## MnNi7 [Fm-3m, cubic]
r2SCAN results
remark: metallic, and in good metals electrons carry most of the heat
electronic contribution to the thermal conductivity (WF law, PBEsol, 300 K): 200 W/(m·K)
Pugh ratio (K/G): 2.00
longitudinal speed of sound: 6.18 km s⁻¹
speed of sound (transverse waves): 3.38 km s⁻¹
mean sound speed: 3.77 km s⁻¹
Debye temp.: 508 K
amorphous limit of the lattice thermal conductivity: 1.5 W/(m·K)